formula  case  functional  m(N) within the atomic spheres at t = 4.73 fs [μ_B]  m(N) within the atomic spheres at t = 10.02 fs [μ_B]  m(N) within the atomic spheres at t = 14.6 fs [μ_B]  m(N) within the atomic spheres at t = 19.8 fs [μ_B]  m(N) within the atomic spheres at t = 24.27 fs [μ_B]  m(N) within the atomic spheres at t = 30.63 fs [μ_B]
bare TiN(111), ending in Ti  recoil ejection of N from the surface, 9.892 eV primary knock-on atom N, 1.14 Å deeper than the outermost atom, 6 N–Ti bonds to the slab, directed along the normal toward vacuum, 0.93 nm² cell, 0 K, one simulation  r2SCAN molecular dynamics  0.01  0.02  0.02  0.01  0.03  0.79